We ran r2SCAN+rVV10//rev-vdW-DF2 on the reaction cyclo[CH2CH2CH2CH2CH2CH2CH2CH2]* → cyclo[CH2CH2CH2CH2CH2CH2CH2CH]* + H* on Si-terminated IrSi(011) (axes b < a < c) (remark: not checked against measurements) and found that its surface reaction energy ΔE, each adsorbate in its own cell is -0.62 eV.
We ran rev-vdW-DF2 on adsorbed MoF6 + adsorbed H → adsorbed MoF5 + adsorbed HF on Si-terminated Mo5Si3(110) (remark: this method puts whole depositions too far uphill) and found that its surface reaction energy ΔE, each adsorbate in its own cell is 0.08 eV.
When O_Se point defect in suspended monolayer 1T-PtSe2 is calculated with HSE (remark: a hybrid suits the metal reservoir poorly; not checked against measurements), the formation energy for charge state q = 0, with μ_Se from solid Se and the other species referenced to O2 gas is 0.80 eV.
When the reactant adduct in the vapor-phase protolysis step WCl5 + N2H4 → W(NH2NH)Cl4 + HCl (doublet) is calculated with ωB97X-D3(BJ), the W–Cl separation for the bond that undergoes scission in the reaction is 2.31 Å, the Mayer bond order for the tungsten–chlorine bond that undergoes cleavage in the reaction is 1.05, the H–N separation for the bond that undergoes scission in the reaction is 1.02 Å, the Mayer bond order for the hydrogen–nitrogen bond that undergoes cleavage in the reaction is 0.98, the r_W–N (bond formed during the reaction) is 2.29 Å and the MBO of the W–N bond that forms in the reaction is 0.56.
We ran PBE0-D3(BJ) on r2SCAN+rVV10 geometries on the reaction Si-Si + HF → Si-F + H-Si of one molecule with one Si-Si bond in amorphous hydrogenated silicon with 10 at.% hydrogen content (simulated as H12Si108) (at one 2.36 Å bond picked as typical, with the attacked Si bonded to 4 Si, and the leaving Si to 4 Si at angles of 88°, 102° and 111° to the bond) (remark: a learned potential made the glass; the highest of 2 saddles) and found that its calculated zone-center band gap of the transition-state supercell is 2.22 eV.
We ran r2SCAN + one-dimensional multiphonon theory with HSE06 coupling on a rhenium-on-zirconium substitution (Re(Zr)) in monoclinic O2Zr (space group P21/c) (net spin 1 μB at charge +2 and 2 μB at charge +1) (remark: other routes probably dominate; such values missed their lab check badly, and real capture can be far faster) and found that its electron capture cross section by direct multiphonon emission at room temperature for the defect in charge state +2 is 1.4e-22 cm².
When wurtzite AlN with Mg on 8.33% of the cation sites and Si on 8.33% of the cation sites ((0001) film at 0% biaxial strain, one quasi-random Al40Mg4Si4N48 cell) is calculated with r2SCAN+rVV10, the mean atomic charge of Al from Bader analysis is 2.50 e, the mean atomic charge of Mg from Bader analysis is 1.69 e, the mean atomic charge of Si from Bader analysis is 3.14 e and the mean atomic charge of N from Bader analysis is -2.49 e.
When an unsupported (011) nanosheet comprising 8 cationic layers of orthorhombic Pca21-HfO2 (polar axis c, with 3 NH3 taken up on each face per 37 Å² cell) is calculated with r2SCAN+rVV10 (remark: not checked against measurements), the relaxation of the metal-layer spacing d_1,2 compared with the bulk crystal (first layer on the positive side of the polarization) is -15.1 %, the relaxation of the metal-layer spacing d_2,3 compared with the bulk crystal (first layer on the positive side of the polarization) is 8.4 %, the relaxation of the metal-layer spacing d_3,4 compared with the bulk crystal (first layer on the positive side of the polarization) is -1.9 %, the relaxation of the metal-layer spacing d_4,5 compared with the bulk crystal (first layer on the positive side of the polarization) is 3.4 %, the relaxation of the metal-layer spacing d_5,6 compared with the bulk crystal (first layer on the positive side of the polarization) is -1.7 % and the relaxation of the metal-layer spacing d_6,7 compared with the bulk crystal (first layer on the positive side of the polarization) is 2.9 %.
We ran r²SCAN on a Ga atom (bonded to 4 O; 3.55 Å from the defect) at interstitial H (charge -1; as a hydroxyl; nearest metals Ga at 2.5 Å, Ga at 2.5 Å, Ga at 2.6 Å, Ga at 2.7 Å and Ga at 2.7 Å) in amorphous Ga2O3 (remark: such values missed their lab check; a learned potential made the glass; metals trap two of the electrons, and in HSE06 such forms are almost never as stable as charge +1; includes a lasting rearrangement of the glass) and found that its ⁷¹Ga C_Q is 11.4 MHz and its asymmetry parameter η of the electric field gradient tensor is 0.79.
We ran ωB97M(2) with measured sublimation enthalpies on the reaction Co(CH2CHCH2)(CO)3(g) → Co(s) + C2H4(g) + 1/2 C2H2(g) + 3 CO(g) (remark: the same calculation in ωB97M-V missed its lab check) and found that its change in enthalpy on reaction, ΔH, at 298 K is 4.91 eV.
When a free-standing 0.62 nm diameter [100] nanowire of Mo (space group Im-3m) (6 atoms per repeat, 300 K, current along the wire) is calculated with PBEsol on rescaled r2SCAN geometries (remark: not checked against measurements; very sensitive to the Fermi level), the Sharvin conductance is 3.88 G₀, the specific ballistic conductance G_b/A is 1.02 ×10¹⁵ S/m², the ballistic conductance per unit area relative to bulk is 0.780 and the σ/σ_bulk in the constant relaxation time approximation with τ = τ_bulk is 0.440.
When the reaction Al(CH3CH(CH2)CH3)(CH2CHCH2)* → Al(CH3CH(CH2)CH3)* + CH2CHCH2* on Al/Ir-terminated IrAl(110) is calculated with harmonic transition-state theory on rev-vdW-DF2 (remark: this method missed its lab check on barriers), the log10(k_f/s⁻¹) at 200 °C is 9.8, the log10(k_f/s⁻¹) at 300 °C is 10.3, the log10(k_f/s⁻¹) at 400 °C is 10.7 and the log10 of the site-normalized backward rate constant in s⁻¹ at unit coverages, 300 °C is 5.6.